crystal  system  theory  remark  result
gas-phase dissociative electron attachment e⁻ + LaH(NEtMe)2 → LaH(NEtMe) + NEtMe⁻  -  PBE0-D3(BJ)//ωB97X-D3(BJ)  not checked against measurements  thermochemical threshold E_th(0 K) 2.91 eV
HF2⁻ attack on a ScF2(H2O)-OSc(OH)2(H2O) cluster representing Sc2O3 with Sc–O bond rupture in aqueous medium  3 added explicit waters, c(etchant) = 1 mol/L, via initial addition of the new group to the metal  ωB97M-V/SMD//B3LYP-D4  this method missed its lab check; includes the metal's uptake of water; the metal may hold too few waters; forms with a further bridge, which can be much lower, were left out  G(INT3) − G(separated reactants) at 25 °C with the bond intact and a new non-water group bound to the metal -121.2 kJ/mol; fourth transition-state free energy with respect to infinitely separated reactants (scandium–oxygen bond cleavage, 25 °C) -109.8 kJ/mol; G_rel of the product complex (25 °C, reference: infinitely separated reactants) -137.8 kJ/mol
amorphous indium-gallium oxide (3:1 In:Ga)  O atom (bonded to 4 In; 3.14 Å from the defect) at interstitial H (charge -1; as H on metal; nearest metals In at 1.8 Å, In at 2.1 Å, In at 2.3 Å, In at 2.8 Å and In at 3.5 Å)  LAK on r2SCAN geometries  such values missed their lab check; a learned potential made the glass; usually not the lowest form at this charge  nuclear quadrupole coupling constant C_Q of ¹⁷O 3.05 MHz
non-crystalline InGaZnO4  Ga atom (bonded to 4 O; 3.42 Å from the defect) at an O vacancy with one H 2.7 Å away (charge -1; as H on metal; the missing O was bonded to 1 In and 3 Zn; the metals nearest to the vacant site are In at 1.4 Å, Zn at 2.2 Å, Zn at 2.4 Å, Zn at 3.0 Å and In at 3.2 Å)  LAK on r2SCAN geometries  such values missed their lab check; a learned potential made the glass; metals trap two of the electrons, and in HSE06 such forms are almost never as stable as charge +1; includes a lasting rearrangement of the glass  C_Q(⁷¹Ga) 9.5 MHz
one Sb adatom at the A step of Co(0001), the step with a square microfacet  -  transition-state theory on r2SCAN+rVV10 with RPBE's prefactor  this method missed its lab check on barriers; only a scale, as the barrier is under 3 kT  adatom jump rate per path on the terrace at 25 °C 1.8e+11 s⁻¹; adatom jump rate per path on the terrace at 100 °C 2.6e+11 s⁻¹; adatom jump rate per path on the terrace at 250 °C 4.1e+11 s⁻¹; adatom jump rate per path on the terrace at 400 °C 5.2e+11 s⁻¹
amorphous multicomponent oxide with In, Ga and Zn cations in a mole ratio of 5:1:3  O atom (bonded to 2 In and 2 Zn; 3.67 Å from the defect) at an O vacancy (charge 0; the missing O was bonded to 2 In and 2 Zn; nearest metals Zn at 1.5 Å, In at 1.9 Å, In at 2.0 Å, Zn at 2.9 Å and Zn at 3.5 Å)  DFT (r2SCAN)  not checked against measurements; a learned potential made the glass; the structure isn't a minimum in HSE06; with the core hole its sign may differ  initial-state chemical shift of the O 1s binding energy from its mean in the defect-free film -0.07 eV; initial-state oxygen 1s core-electron binding energy minus that of the same atom without the defect 0.02 eV
amorphous indium-zinc oxide (2:1 In:Zn)  In atom (bonded to 5 O; 3.31 Å from the defect) at interstitial H (charge +1; as a hydroxyl; nearest metals Zn at 2.4 Å, Zn at 2.5 Å, Zn at 2.5 Å, In at 2.8 Å and Zn at 2.9 Å)  DFT (r2SCAN)  such values missed their lab check, which had only other elements; a learned potential made the glass  indium-115 quadrupolar coupling C_Q -135 MHz; asymmetry parameter of the nuclear quadrupole interaction 0.70
(0001)-oriented hexagonal La2O3 with a hydroxylated surface carrying 10.0 OH sites per nm²  Cl atom (in Cl5Si2; bonded to Si; accepting an H bond from O; one of 4 alike) of the adsorbed product of the step O-H* + Si2Cl6 → O-Si(SiCl3)Cl2* + HCl (SiCl3 = trichlorosilyl), coverage 0.83 × 10¹⁴ cm⁻²  HSE06 ΔSCF on r2SCAN+rVV10 geometries  not checked against measurements; one of several forms of this termination; the surface is metastable, as it has a lower form; the product may have lower forms; a little less sure, as it converged slowly  Cl 2p3/2 XPS chemical shift referenced to the Cl atom bonded to Si in the free Si2Cl6 molecule -3.36 eV